Calculated properties

Calculations on P on the Te site (P(Te)) in PbTe2 (space group #140) (1 of 16 replaced) with LDA yield a density of states within about 0.4 eV of the Fermi level of 0.287 states/eV per atom.
Calculations on Sn on the In site (Sn(In)) in TiAl3-type InPd3 (space group #139) (1 of 8 replaced) with PET-OMat-S (machine-learned potential) yield a substitution energy of -0.22 eV.
With r2SCAN, we obtain for In on the Ga site (In(Ga)) in CGaHfTa (space group #164) (1 of 8 replaced) a substitution energy of 0.48 eV.
Calculations on O substituting for B in CrB-type NbB (space group Cmcm) (1 in 14) with r²SCAN+rVV10 yield a substitution energy of -0.14 eV.
Calculations on Pt on the Ga site (Pt(Ga)) in wolframite-type GaO4Ta (1 of 4 replaced) with r²SCAN+D3(BJ) yield a substitution energy of 5.35 eV.
Calculations on the (010) BrHOSr surface (space group #12) (10.6-Å-thick slab) with r²SCAN+D3(BJ) yield an ionization energy of 5.97 eV.
Calculations on PtZnZr (space group #189) with r2SCAN yield a formation energy of -0.90 eV per atom.
Calculations on a neutral Ba self-interstitial (Ba(i)) in Ba2N2Zn (space group #139) (25-atom supercell, referenced to the pure elements) with PBEsol yield a formation energy of 2.31 eV.